Computed values

We ran vdW-DF-cx on EuCdGeSe4 in Ama2, #40 and found that its Eu spin moment is 6.74 Bohr magnetons. We ran PBE on EuPO4 in P21/c and found that its Eu spin moment is 6.08 Bohr magnetons. We ran HSE06+D3 on K2EuGeSe5 in P21/c, #14 and found that its Eu spin moment is 6.91 Bohr magnetons. When EuMg2Sb2 in P-3m1 is calculated with HSEsol, the Eu spin moment is 6.96 Bohr magnetons. When LiEuPSe4 in Ama2 is calculated with LAK, the Eu spin moment is 6.89 Bohr magnetons. When BaEu2ZnO5 in Pnma, #62 is calculated with HSE06+D3, the Eu spin moment is 5.89 Bohr magnetons. We ran AM05 on europium(II,III) sulfide in I-43d, #220 and found that its Eu spin moment is 6.41 Bohr magnetons. We ran r²SCAN+rVV10 on EuAuSb in P63/mmc and found that its Eu spin moment is 6.89 Bohr magnetons. When K2EuSiSe5 in P21/c is calculated with PBEsol, the Eu spin moment is 6.74 Bohr magnetons. When europium diselenide in I4/mcm, #140 is calculated with r²SCAN+D4, the Eu spin moment is 6.80 Bohr magnetons. When rock-salt EuSe in Fm-3m is calculated with rev-vdW-DF2, the Eu spin moment is 6.75 Bohr magnetons. Experiment gives EuSe (Fm-3m) an ordered moment of 6.96 μB (NaCl type, for Eu, extrapolated to 0 K). We ran HSEsol on EuZn2P2 in P-3m1, #164 and found that its Eu spin moment is 6.87 Bohr magnetons.